Computed values

At the PBEsol level, LaFeSi (P4/nmm) (-3% uniaxial strain along [001]) shows a length of lattice vector a of 4.065 Å, a c-axis lattice parameter of 6.810 Å, a D_calc of 6.576 g cm⁻³, a ⟨d_NN⟩ of 2.529 Å, a smallest first-neighbour distance of lanthanum of 2.967 Å and a maximum distance from La to its first-shell neighbors of 3.259 Å. As measured, unstrained LaFeSi (PbFCl type, P4/nmm) has a = 4.062, c = 7.179 Å.

At the PBE level, orthorhombic AuAg3 (Cmmm) shows a length of lattice vector a of 5.879 Å, a lattice constant b of 8.341 Å, a c-axis lattice parameter of 2.908 Å, a D_calc of 12.13 g cm⁻³ and a ⟨d_NN⟩ of 2.908 Å.

According to PBE, rhombohedral AuLi7O4 (R-3m) has a length of lattice vector a of 6.052 Å, a c-axis lattice parameter of 14.59 Å, a D_calc of 3.332 g cm⁻³, a ⟨d_NN⟩ of 1.830 Å, a smallest first-neighbour distance of gold of 2.039 Å and a maximum distance from Au to its first-shell neighbors of 2.039 Å.

According to PBEsol, TaNbSb2O10 (Pm) has a length of lattice vector a of 6.751 Å, a lattice constant b of 3.823 Å, a c-axis lattice parameter of 7.752 Å, a D_calc of 5.860 g cm⁻³, a ⟨d_NN⟩ of 1.930 Å and a β angle of the conventional unit cell of 106.4 deg.

At the PBE level, MoNbN2 (P-6m2) (+1.6% uniaxial strain along [0001]) shows a length of lattice vector a of 2.945 Å, a c-axis lattice parameter of 5.590 Å, a D_calc of 8.575 g cm⁻³, a ⟨d_NN⟩ of 2.192 Å, a smallest first-neighbour distance of molybdenum of 2.182 Å and a maximum distance from Mo to its first-shell neighbors of 2.182 Å.

At the PBE+D3(BJ) level, monoclinic HfSnS2Se2 (Pm) shows a length of lattice vector a of 5.944 Å, a lattice constant b of 3.695 Å, a c-axis lattice parameter of 6.506 Å, a D_calc of 6.037 g cm⁻³, a ⟨d_NN⟩ of 2.589 Å and a β angle of the conventional unit cell of 91.42 deg.

According to r2SCAN, tausonite (STO) (biaxially strained by -3% in the (111) plane) has a length of lattice vector a of 3.856 Å, a D_calc of 5.324 g cm⁻³, a ⟨d_NN⟩ of 2.078 Å, a smallest first-neighbour distance of strontium of 2.680 Å, a maximum distance from Sr to its first-shell neighbors of 2.772 Å and an ε_zz (z normal to the (111) plane) of 1.994 %. When unstrained SrTiO3 (cubic perovskite, Pm-3m) is measured, a = 3.9 Å (ceramic, 298 K, powder XRD). When unstrained SrTiO3 (tausonite, cubic perovskite, Pm-3m) is measured, the density is 5.12 g/cm³.

According to PBEsol, Sn3GeSi2N8 (Pm) has a length of lattice vector a of 8.127 Å, a lattice constant b of 3.172 Å, a c-axis lattice parameter of 8.273 Å, a D_calc of 5.265 g cm⁻³, a ⟨d_NN⟩ of 1.843 Å and a β angle of the conventional unit cell of 118.0 deg.